Computed values

DFT (PBEsol) run on wurtzite zinc monoselenide (space group P6_3mc, no. 186), +3% biaxial strain parallel to (0001) finished: strain perpendicular to the (0001) plane = -1.802 %
DFT (PBEsol) run on MgZnSe2 (space group P3m1, no. 156), -1.6% biaxial strain parallel to (0001) finished: strain perpendicular to the (0001) plane = 1.222 %
rVV10 run on ScSnGeSbSe5 (space group P3m1), -1% biaxial strain in the (0001) plane finished: strain perpendicular to the (0001) plane = 0.837 %
PBE+D3(BJ) run on ZrPCl (space group P3m1, no. 156), -1.6% biaxial strain parallel to (0001) finished: strain perpendicular to the (0001) plane = 0.666 %